* YInSc4AlN7 [Imm2]: revPBE (remark: doubtful: it includes the strain energy of another functional's geometry) enthalpy of mixing ΔH_mix from the Imm2 end members Y2Sc4AlN7 and In2Sc4AlN7 6.100 meV per atom